DFT results

Compound & Case & Functional & Remark & Stable charge state q for any E$_{F}$ in the a-InGaZnO$_{4}$ gap [e] \\
\hline
H interstitial near the interface of noncrystalline SiO$_{2}$ on noncrystalline InGaZnO$_{4}$ (model 2) & 0.6 Å inside a-InGaZnO$_{4}$ from interface 1, coordinated by 1 O (q = +1) or by 1 In and 1 Zn (q = -1) & r²SCAN & one site in one model; shallow levels aren't counted; includes a wider rearrangement of the stack & 1 \\
O vacancy near the amorphous Al$_{2}$O$_{3}$/amorphous InGaZnO$_{4}$ interface & 6.4 angstroms inside the InGaZnO$_{4}$ (amorphous) from interface 1 & r²SCAN & one site in one model; shallow levels aren't counted; the defect moves or rebonds away from this site; a lower structure may be missing & 2 \\
an O vacancy with added 2 H near the interface of amorphous HfO2 on amorphous InGaZnO4 & 2.4 Å into the amorphous InGaZnO4 from interface 1 & HISS & one site in one model; shallow levels aren't counted; the passivant doesn't stay bonded at the defect; includes a wider rearrangement of the stack & 4 \\